Simulation summary

Within DD-PBE0 on HSE06 geometries, Ir replacing Si (Ir_Si) in 4H-silicon carbide (4H polytype, charge 0, spin 1/2, on the hexagonal site of Si, about Cs symmetry, nucleus: C with 4 Si at 1.87 to 1.88 Å, 4.79 Å from the atom with the most spin) is found to have an isotropic HFCC for ¹³C of 11.1 MHz, an anisotropic ¹³C HFC A_aniso (A∥ = A_iso + 2A_aniso) of 1.28 MHz and a site spin magnetisation (Voronoi-cell integration) of 0.014 electrons.